First-principles data

a near-interface Si dangling bond with three N back-bonds at Si₃N₄ on both polar faces of GaN (1.0 Å deep in a-Si₃N₄ on N-face GaN (000-1), interface 2) was studied in HSE06 hybrid DFT (remark: one site in one model; this method missed its lab check; includes rebonding), where its vertical level above valence band of GaN (charge 0 to +1) equals 1.07 eV, its relaxation energy after the vertical transition (charge 0 to +1) equals 1.99 eV and its mass-weighted displacement ΔQ between the charge states (+1/0) equals 8.2 amu^½ Å. the gas-phase dissociation Fe(C2Me2)(CO)3 → Fe(C2Me2)(CO)2 + CO (C2Me2: 2-butyne) was studied in PBE0-D3(BJ)//ωB97X-D3(BJ) (remark: not checked against measurements; the double hybrid and the other functionals disagree), where its bond dissociation energy at 0 K equals 1.27 eV. Ge on Si's site next to a vacancy of O in α-quartz SiO2 in P3221 (charge +1, spin 1/2, about C1 symmetry, nucleus: O with 1 Si at 1.61 Å and 1 Ge at 1.75 Å, 1.75 Å from the atom with the most spin, the highest in isotropic coupling's size of 3 such) was studied in DD-PBE0 on HSE06 geometries (remark: this charge is never the stable one), where its isotropic ¹⁷O hyperfine coupling a equals -94.9 MHz, its axial ¹⁷O hyperfine coupling b (A∥ = a + 2b) equals -13.3 MHz, its quadrupole coupling eQVzz/h of ¹⁷O equals -6.57 MHz and its net spin on the atom (in its Voronoi cell) equals 0.081 electrons. Within LAK on r2SCAN geometries, an O atom (neighbours Ga at 1.81 Å (which has 4 O), In at 2.11 Å (5 O), In at 2.16 Å (5 O); 2.61 Å from the defect) at an O vacancy holding one H (charge +1; as H on metal; the missing O was bonded to 1 In and 3 Ga; nearest metals Ga at 1.8 Å, In at 2.0 Å, Ga at 2.5 Å, Ga at 2.7 Å and Ga at 3.0 Å) in indium gallium oxide (amorphous, 1 In per 1 Ga) (remark: such values missed their lab check; a learned potential made the glass) is found to have a quadrupole coupling C_Q of ¹⁷O of 5.42 MHz and a field-gradient asymmetry η of 0.70. Within LDA on r2SCAN+rVV10 geometries, a shorted capacitor of tetragonal (P4mm) PbTiO3 (001) between Cr(001) electrodes (17 cation planes thick, ending in PbO, bcc Cr strained to fit the film, abrupt single-domain model) (remark: not checked against measurements; carriers spilled into the film in r2SCAN+rVV10, so barriers and fields reflect a pinned band edge, not the interface) is found to have an out-of-plane electric field in the film (negative if it opposes the polarization) of 0.5 MV/cm. Within optB88-vdW//rev-vdW-DF2, H₂ on the (110) surface of molybdenum precovered with 5.3 chlorine atoms per nm² (lateral cell area: 1.12 nm²) (remark: the same calculation in rev-vdW-DF2 missed its lab check on clean surfaces; it may split as it lands) is found to have a change in adsorption energy from the clean surface (positive if weaker) of 0.24 eV. the reaction Al(CH3)3* → Al(CH3)2* + CH3* on W(110) was studied in harmonic transition-state theory on RPBE//rev-vdW-DF2 (remark: the saddle is mainly another motion than the bond's breaking), where its log10 of the forward rate constant in s⁻¹ (200 °C) equals 13.0, its log10 of the forward rate constant in s⁻¹ (300 °C) equals 13.1, its log10 of the forward rate constant in s⁻¹ (400 °C) equals 13.1, its log10 of the backward rate constant in s⁻¹ (300 °C, per site at unit coverages) equals 5.0 and its log10 of the reaction probability per collision from the gas (300 °C) equals -1.0. A surface Si atom (bonded to 4 Ni and Si, and to S of the adsorbate; 0.1 Å above the adsorbate-free surface's top heavy atom) beside reacted SOCl2 (split into OS (on Ni and Si) and 2 × Cl (on Si)) on NiSi(010) (clean surface, Pnma indexing, b = shortest axis) (adsorbate coverage of 0.89 per nm²) was studied in r2SCAN+rVV10 (remark: the thin slab distorts; the surface is metastable, as it has a lower form; other products may be lower), where its shortest bond length Si-Ni equals 2.29 Å, its longest bond length Si-Ni equals 2.51 Å, its bond length Si-Si equals 2.44 Å and its bond length Si-S (to the adsorbate) equals 2.28 Å. Within transition-state theory on rev-vdW-DF2//r2SCAN+rVV10, the reaction F* + BuSH → SBu* + HF (BuSH = butanethiol) on HfO₂ (amorphous, 6.7 surface F per nm²) (surface cell area 1.19 nm², p = 10 Pa) (remark: this method missed its lab check on sticking probabilities; one patch of a glass that a learned potential made; other bonds change too; the slab has a lower form) is found to have a log10 of the reverse rate constant in s⁻¹ (250 °C) of 6.7. interstitial H in amorphous In-Ga-Zn oxide (In:Ga:Zn = 5:1:3) (Fermi level at the conduction band minimum, against ½H2) was studied in HSE06 hybrid DFT (remark: a learned potential made the glass; not checked against measurements), where its standard deviation over samples of the formation energy at the most stable site (charge +1) equals 0.14 eV and its standard deviation over samples of the formation energy at the most stable site (charge -1, counting only the hydride at -1) equals 0.33 eV. Within HSE06 on r2SCAN geometries, an O atom (bonded to 2 Ga and 1 Zn; 2.97 Å from the defect) at an O vacancy holding one H (charge +1; as H on metal; the missing O was bonded to 1 Ga and 3 Zn; nearest metals Ga at 1.8 Å, Zn at 2.1 Å, Zn at 2.3 Å, Zn at 2.8 Å and Zn at 2.9 Å) in amorphous InGaZnO4 (cooled at 270 K/ps) (remark: such values missed their lab check; a learned potential made the glass) is found to have a quadrupole coupling C_Q of ¹⁷O of 4.95 MHz. Within RPBE//rev-vdW-DF2, the reaction Ir(EtCp)(cod)* → Ir(cod)* + (EtCp)* on Ir(111) precovered with 5.0 O per nm² (1.61 nm² cell, cod: 1,5-cyclooctadiene) (remark: the saddle is mainly another motion than the bond's breaking; the clean surface's value is doubtful) is found to have an energy of the transition state less that on the clean surface, both relative to the gas of 0.15 eV. Within PBE0-D3(BJ), the gas-phase reaction Zn(NHtBu)2 → Zn(NH2)(NHtBu) + Me2C=CH2 is found to have a magnitude of the transition state's imaginary frequency of 1062 cm-1, a C-H distance in the transition state (breaking bond) of 1.710 Å, a N-C distance in the transition state (breaking bond) of 1.587 Å and a N-H distance in the transition state (forming bond) of 1.134 Å. The (110) surface of Ni2Si in Pnma (outer planes as cut: Ni/Ni/Ni/Si at depths of 0.0/0.2/0.6/0.8 Å, axes: 5.0 × 3.7 × 7.0 Å) was studied in optB88-vdW//rev-vdW-DF2 (remark: not checked against measurements), where its surface energy (at mid-range chemical potentials) equals 2.2 J/m2. Na₂Li₅Sn₄ in #166 (geometry optimized at the r²SCAN level) was studied in LAK + Boltzmann transport with a constant mean free path (remark: not checked against measurements), where its transverse orbital magnetoresistance Δρ/ρ (averaged over three axes, with field times mean free path at 100 T nm) equals 2.7 %, its transverse orbital magnetoresistance Δρ/ρ (averaged over three axes, with field times mean free path at 1000 T nm) equals 120 %, its longitudinal orbital magnetoresistance Δρ/ρ (averaged over three axes, with field times mean free path at 100 T nm) equals 0.98 % and its longitudinal orbital magnetoresistance Δρ/ρ (averaged over three axes, with field times mean free path at 1000 T nm) equals 33 %. Within LAK ΔSCF on r2SCAN geometries, the nearest metal to an H on metal at interstitial H (charge -1) in indium zinc oxide (amorphous, 2 In per 1 Zn) (remark: not checked against measurements; a learned potential made the glass; without the cell's charged background, about 0.2 eV higher per unit of positive charge; some sites aren't minima in HSE06; most sites probably have a lower form) is found to have a core-level In 3d binding-energy shift (relative to its element's mean in the defect-free film, mean over 4 sites where that is In) of -0.04 eV, a core-level In 3d binding-energy shift (relative to its element's mean in the defect-free film, lowest of 4 sites where that is In) of -0.19 eV and a core-level In 3d binding-energy shift (relative to its element's mean in the defect-free film, highest of 4 sites where that is In) of 0.21 eV.